Calculated properties

Compound; System; Functional; Remark; Vertical charge transition level above the VBM of amorphous Y₂O₃ (charge 0 → +1) [eV]; Structural relaxation energy after vertical charging, q = 0 to q = +1 [eV]; ΔQ (+1/0) [amu^½ Å]
interstitial-type H defect near the boundary of non-crystalline Y₂O₃ on non-crystalline SiO₂; 2.0 Å into the amorphous SiO2 from interface 1, bonded to 1 O at charge +1, bonded to 1 Si at charge -1; HSE06; "one site in one model; a metastable level; includes a wider rearrangement of the stack; the H stays a proton, with its electrons on the stack's own atoms; this method missed its lab check; includes rebonding"; 2.68; 2.18; 11.5